InSb₂Se [R3m, rhombohedral], ultrathin sheet, layer number N = 1 by r2SCAN+D3(BJ) -> E_f -0.14 eV atom⁻¹
Pd4S [P-421c] by PBEsol -> bulk modulus B 180 GPa
Sr₂Ir [Fm3̄m, cubic], (110) facet, film thickness 12.6 Å by PBEsol -> WF 2.86 eV
BaSrRhGe [R3m, rhombohedral], (112̄0) facet, film thickness 6.5 Å by HSE06 -> density of states N(E) averaged over approximately E_F ± 0.2 eV 0.606 states/eV per atom
Mg₈Ga [I4/mmm, tetragonal] by WC -> density of states N(E) averaged over approximately E_F ± 0.2 eV 0.382 states/eV per atom
Co₂Pd₂Ni₅ [C2/m, monoclinic] by PET-OMat-S (machine-learned potential) -> V/N 11.9 Å3/atom
NbVN2 [Imm2], (100) surface, 8.5 Å film by PBEsol (remark: doubtful) -> max. atomic spin moment m_s 1.101 Bohr magnetons
Ca6O5F [C2/m] by SevenNet-0 (machine-learned potential) (remark: without LO-TO splitting) -> ω_max(Γ) 343 cm-1
Pt₂Zn₄AlSi [P6̄m2, hexagonal] by PET-OMAD-S (machine-learned potential) -> bulk modulus B 133 GPa
LaNi₂Ga [P6₃/mmc, hexagonal], (101̄0) facet, film thickness 7.2 Å by PBEsol -> WF 3.44 eV
Ba₃Cu₂O₅, (010)-oriented film, slab thickness of about 8 Å, indexed in the ordered cell, Ba atoms nearest the surface replaced with Ca by PBEsol -> magnetic moment per atom 0.10 Bohr magnetons per atom
AuCu₃Zn₄ [P4/mmm, tetragonal] by AM05 -> density of states N(E) averaged over approximately E_F ± 0.4 eV 0.251 states/eV per atom
InAlBP₃ [Pmn2₁, orthorhombic], (100) facet, film thickness 11.1 Å by r2SCAN+SOC -> calculated VBM–CBM gap 1.25 eV
CaZnSbH [R3m], (11-20) surface, 4.3 Å film by PBEsol -> surface energy 0.52 J/m2
Au₆Ag₂In [C2/m, monoclinic], (010) facet, film thickness 4.2 Å by PBEsol -> surface energy 1.07 J/m2
CdHg₂SSe₂ [Cmc2₁, orthorhombic], (100) facet, film thickness 6.4 Å by HSE06 -> surface energy 0.16 J/m2
MoPt3 [P4/mmm], Re substituting for Mo, 1 in 9 by OFR2 -> density of states N(E) averaged over approximately E_F ± 0.4 eV 0.810 states/eV per atom
Sc₄Au₃Sn [R3̄m, rhombohedral] by r2SCAN -> density of states N(E) averaged over approximately E_F ± 0.4 eV 0.667 states/eV per atom
YMnAu₄, (110)-oriented film, approximately 8 Å thick, with Cu on the outermost Au sites by PBEsol -> WF 3.87 eV
TiMoC [I4₁md, tetragonal], W substitutional on Mo, sublattice concentration 1/10 by optB86b-vdW (remark: doubtful: it includes the strain energy of another functional's geometry) -> substitution energy E_sub 0.09 eV
Ni2CuIn2 [P-3m1], (10-10) surface, 7.1 Å film by HSE06 (remark: doubtful: it includes the strain energy of another functional's geometry) -> surface energy 1.47 J/m2
Mg₂AgGaSe₄ [I4̄2m, tetragonal] by LDA -> V/N 24.8 Å3/atom
Rh₃GeBi₂ [Cmc2₁, orthorhombic] by PET-OMAD-S (machine-learned potential) -> E_f -0.32 eV atom⁻¹
γ-molybdenum monocarbide [P6̄m2, hexagonal], Bi substitutional on Mo, sublattice concentration 1/18 by PBEsol -> substitution energy E_sub 7.40 eV